rev-vdW-DF2 predicts that the band of the rock of CH3 bonded to Si (the highest in wavenumber of 3 such; 3 modes per cell) at the reacting site before the step O-SiMe3* + BCl3 → O-BCl2* + SiMe3Cl (earlier: SiMe3(NMe2) binds at O-H and loses NMe2 as HNMe2) on alpha-cristobalite SiO2 (101) surface carrying 4.9 × 10¹⁴ single silanols/cm² (cell area 1.6 nm²) (remark: such values missed their lab check in r2SCAN+rVV10) has an intensity-weighted band center in the harmonic approximation of 839 cm^-1.
optB88-vdW//rev-vdW-DF2 predicts that the reaction Ru(tmm)(CO)3* → Ru(CH2C(CH)CH2)(CO)3* + H* on Al-terminated RuAl(100) precovered with 22.3 Ru per nm² (1.61 nm² cell, tmm: trimethylenemethane) (remark: the same calculation in rev-vdW-DF2 missed its lab check on clean surfaces' barriers; an adsorbed state may be short-lived; it may split as it lands; the program warned about an electronic state; the search may have missed a lower arrangement of the layer) has a forward barrier Ea,fwd, referenced to the adsorbed reactant of 0.56 eV.
HSE06 gives Sc on Mg's site next to a vacancy of O in MgO [Fm-3m] (charge 0, spin 1/2, about C2v symmetry, nucleus: Mg with 5 O at 2.07 to 2.13 Å, 2.94 Å from the atom with the most spin, mean of 2 alike) (remark: the isotropic part lacks core polarization) a ²⁵Mg HFC principal component Aii (smallest in magnitude) of 2.12 MHz, an intermediate-magnitude principal value of the ²⁵Mg hyperfine tensor of 2.41 MHz and a ²⁵Mg principal hyperfine coupling constant of largest magnitude of 2.96 MHz.
harmonic transition-state theory on rev-vdW-DF2 gives the reaction Ru(PhEt)(chd)* + O* → Ru(chd)* + cyclo[C(CH2CH3)CH(O)CHCHCHCH]* on Ru(10-11) (PhEt: ethylbenzene, chd: 1,3-cyclohexadiene) (remark: this method missed its lab check on barriers; an adsorbate's ring lies on the surface, and has nearly left its metal; a lower path, on which other bonds change too, may exist; only an estimate, as no saddle converged) a 300 °C reverse rate constant per site at unit coverages, log10(k/s⁻¹) of -16.4.